RuRhPtAl3 (space group Amm2) was studied in r2SCAN, where its lattice parameter a equals 3.089 Å, its length of lattice vector b equals 4.175 Å, its c-axis length equals 12.55 Å, its crystallographic density D$_{x}$ equals 9.847 g/cm^3, its average nearest-neighbor distance equals 2.577 Å and its separation of the closest pair of atoms equals 2.561 Å.
Ag2SnSTe2 (space group Cmc21) was studied in r²SCAN+D3(BJ), where its absorption edge at α = 10 μm⁻¹ equals 1.091 eV, its R(589 nm) equals 29.54 %, its RI at 589 nm equals 2.925, its imaginary refractive index (589 nm) equals 1.095, its RI at 193 nm equals 1.713 and its imaginary refractive index (193 nm) equals 1.871.
Within MS-PBEl, BaAsF (space group Cmcm, no. 63) (remark: doubtful) is found to have a density of electronic states g(E) within roughly 0.2 eV on either side of the Fermi level of 0.164 states/eV per atom.
the (001) HfNbSn surface (space group I4/mmm, no. 139) (22.7 Å thick layer) was studied in PBEsol, where its surface energy equals 1.29 J/m^2.
Within evGW0@r²SCAN, the (100) NaLiTe surface (space group P4/nmm, no. 129) (6.7 Å thick layer) is found to have a computed E$_{gap}$ of 4.06 eV.
Within BEEF-vdW, a substitutional Pb impurity at the In site in LaAuZn$_{2}$In (space group I-4m2, no. 119) (substitution level 1/5) is found to have a density of electronic states g(E) within roughly 0.4 eV on either side of the Fermi level of 0.631 states/eV per atom.
Within HSE06, Ni$_{2}$Ge$_{3}$O$_{8}$ (space group C2/m, no. 12) is found to have a volume per atom of 10.2 Å3/atom.
Within HSE06, the (110) TiMo$_{3}$ surface (space group Fm-3m, no. 225) (11.0 Å thick layer) (remark: doubtful) is found to have a density of electronic states g(E) within roughly 0.2 eV on either side of the Fermi level of 0.688 states/eV per atom.
the (100) Pd$_{3}$S surface (space group Cmcm, no. 63) (3.7 Å thick layer) was studied in HSE06, where its density of electronic states g(E) within roughly 0.2 eV on either side of the Fermi level equals 0.466 states/eV per atom.
InGaAl4Sb2As4 (space group No. 8) was studied in PET-OMAD-S (machine-learned potential), where its longitudinal wave speed c$_{L}$ in a polycrystal equals 4.687 km s⁻¹, its polycrystalline transverse sound velocity equals 2.619 km s⁻¹ and its Debye characteristic temperature from elastic data equals 294.1 K.
Within SG4, the (010) ordered Mg$_{0.25}$Zn$_{0.75}$S surface (space group Cm, no. 8) (5.8 Å thick layer) (remark: doubtful: it includes the strain energy of another functional's geometry) is found to have a surface energy of 0.47 J/m^2.
A neutral C interstitial defect in YPd$_{3}$Al$_{2}$ (space group P6$_{3}$/mmc, no. 194) (36-atom supercell) was studied in PBEsol, where its density of electronic states g(E) within roughly 0.4 eV on either side of the Fermi level equals 0.434 states/eV per atom.